DFT results

| Formula | System | Functional | Remark | Result |
|---|---|---|---|---|
| pair of neutral Ar and Ge atoms in vacuum | lowest state found, referenced to the free atoms | scalar-relativistic MP2 | not checked against measurements | interaction potential at an internuclear distance of 2.6 Å 0.123 eV; interaction potential at an internuclear distance of 2.8 Å 0.009 eV |
| an isolated pair of neutral Zn and Pd atoms | lowest electronic state found, relative to the separate atoms | scalar-relativistic MP2 | not checked against measurements | interaction potential at an internuclear distance of 2 Å -0.661 eV; interaction potential at an internuclear distance of 2.2 Å -1.260 eV |
| pair of neutral Ne and Rb atoms in vacuum | lowest state found, referenced to the free atoms | scalar-relativistic CCSD(T) | not checked against measurements | interaction potential at an internuclear distance of 0.2 Å 7143.2 eV; interaction potential at an internuclear distance of 0.25 Å 4512.9 eV; interaction potential at an internuclear distance of 0.3 Å 2964.2 eV; interaction potential at an internuclear distance of 0.35 Å 2019.1 eV; interaction potential at an internuclear distance of 0.4 Å 1425.7 eV; interaction potential at an internuclear distance of 0.45 Å 1041.4 eV |
| pair of neutral Tc and Ta atoms in vacuum | lowest state found, referenced to the free atoms | scalar-relativistic MP2 | not checked against measurements; lacks spin-orbit coupling, which matters here; far from CCSD(T), as second order isn't enough | interaction potential at an internuclear distance of 1.6 Å -3.096 eV; interaction potential at an internuclear distance of 1.8 Å -9.615 eV |
| pair of neutral Li and Hf atoms in vacuum | lowest state found, referenced to the free atoms | scalar-relativistic LDA | not checked against measurements | interaction potential at an internuclear distance of 0.125 Å 9115.2 eV; interaction potential at an internuclear distance of 0.15 Å 6516.2 eV; interaction potential at an internuclear distance of 0.2 Å 3607.9 eV; interaction potential at an internuclear distance of 0.25 Å 2179.6 eV; interaction potential at an internuclear distance of 0.3 Å 1414.6 eV; interaction potential at an internuclear distance of 0.35 Å 964.6 eV |
| pair of neutral Na and Tc atoms in vacuum | lowest state found, referenced to the free atoms | scalar-relativistic CCSD(T) | not checked against measurements | interaction potential at an internuclear distance of 1.3 Å 24.81 eV; interaction potential at an internuclear distance of 1.4 Å 16.39 eV; interaction potential at an internuclear distance of 1.5 Å 11.07 eV; interaction potential at an internuclear distance of 1.6 Å 7.726 eV; interaction potential at an internuclear distance of 1.8 Å 3.669 eV |
| pair of neutral Cr and Mn atoms in vacuum | lowest state found, referenced to the free atoms | scalar-relativistic CCSD(T) | not checked against measurements | interaction potential at an internuclear distance of 0.6 Å 531.2 eV; interaction potential at an internuclear distance of 0.7 Å 279.1 eV; interaction potential at an internuclear distance of 0.8 Å 154.6 eV; interaction potential at an internuclear distance of 0.9 Å 88.56 eV; interaction potential at an internuclear distance of 1 Å 50.67 eV; interaction potential at an internuclear distance of 1.1 Å 28.30 eV |
| pair of neutral N and Cu atoms in vacuum | lowest state found, referenced to the free atoms | scalar-relativistic LDA | not checked against measurements | interaction potential at an internuclear distance of 1.5 Å -2.620 eV |
| pair of neutral F and S atoms in vacuum | lowest state found, referenced to the free atoms | scalar-relativistic PBE0 | not checked against measurements | interaction potential at an internuclear distance of 0.1 Å 10713.1 eV; interaction potential at an internuclear distance of 0.125 Å 7522.4 eV; interaction potential at an internuclear distance of 0.15 Å 5558.2 eV; interaction potential at an internuclear distance of 0.2 Å 3308.0 eV; interaction potential at an internuclear distance of 0.25 Å 2090.6 eV; interaction potential at an internuclear distance of 0.3 Å 1380.8 eV |
| pair of neutral C and Cs atoms in vacuum | lowest state found, referenced to the free atoms | scalar-relativistic CCSD(T) | not checked against measurements | interaction potential at an internuclear distance of 0.15 Å 10724.9 eV; interaction potential at an internuclear distance of 0.2 Å 6196.2 eV; interaction potential at an internuclear distance of 0.25 Å 3836.2 eV; interaction potential at an internuclear distance of 0.3 Å 2530.0 eV; interaction potential at an internuclear distance of 0.35 Å 1765.6 eV; interaction potential at an internuclear distance of 0.4 Å 1282.1 eV |
| an isolated pair of neutral Sc and Rb atoms | lowest electronic state found, relative to the separate atoms | scalar-relativistic PBE0 | not checked against measurements | interaction potential at an internuclear distance of 2 Å 3.890 eV; interaction potential at an internuclear distance of 2.2 Å 2.005 eV; interaction potential at an internuclear distance of 2.4 Å 1.049 eV; interaction potential at an internuclear distance of 2.6 Å 0.516 eV; interaction potential at an internuclear distance of 2.8 Å 0.197 eV; interaction potential at an internuclear distance of 3 Å 0.015 eV |
| pair of neutral Na and Pb atoms in vacuum | lowest state found, referenced to the free atoms | scalar-relativistic r2SCAN | not checked against measurements; lacks spin-orbit coupling, which matters here | interaction potential at an internuclear distance of 2.6 Å -1.055 eV |
| an isolated pair of neutral Mo and W atoms | lowest electronic state found, relative to the separate atoms | scalar-relativistic MP2 | not checked against measurements; lacks spin-orbit coupling, which matters here; far from CCSD(T), as second order isn't enough | interaction potential at an internuclear distance of 1.6 Å -3.052 eV; interaction potential at an internuclear distance of 1.8 Å -11.12 eV |
| pair of neutral Si and Hf atoms in vacuum | lowest state found, referenced to the free atoms | scalar-relativistic Hartree-Fock | not checked against measurements; lacks spin-orbit coupling, which matters here | interaction potential at an internuclear distance of 0.9 Å 188.3 eV; interaction potential at an internuclear distance of 1 Å 122.3 eV; interaction potential at an internuclear distance of 1.1 Å 79.25 eV; interaction potential at an internuclear distance of 1.2 Å 51.53 eV; interaction potential at an internuclear distance of 1.3 Å 33.97 eV; interaction potential at an internuclear distance of 1.4 Å 22.77 eV |
| pair of neutral O and Cr atoms in vacuum | lowest state found, referenced to the free atoms | scalar-relativistic PBE0 | not checked against measurements | interaction potential at an internuclear distance of 0.9 Å 35.01 eV; interaction potential at an internuclear distance of 1 Å 18.84 eV; interaction potential at an internuclear distance of 1.1 Å 8.936 eV; interaction potential at an internuclear distance of 1.2 Å 2.833 eV; interaction potential at an internuclear distance of 1.3 Å -0.957 eV; interaction potential at an internuclear distance of 1.4 Å -3.017 eV |
| pair of neutral Ca and Hg atoms in vacuum | lowest state found, referenced to the free atoms | scalar-relativistic LDA | not checked against measurements | interaction potential at an internuclear distance of 2.2 Å 2.167 eV; interaction potential at an internuclear distance of 2.4 Å 0.920 eV; interaction potential at an internuclear distance of 2.6 Å 0.258 eV; interaction potential at an internuclear distance of 2.8 Å -0.077 eV; interaction potential at an internuclear distance of 3 Å -0.230 eV; interaction potential at an internuclear distance of 3.25 Å -0.289 eV |